Simulation summary

Compound, Case, Method, Remark, Stretching force constant between Au and Ge (the 3 nearest Ge) [eV/Å²], Stretching force constant between Au and Ge (the 4th nearest Ge) [eV/Å²]
germanium (Ge), "substitutional Au, charge -1", r2SCAN, "rough, as its electronic state depends on the k-points; sensitive to a small gap between the defect's levels", 7.0, 5.7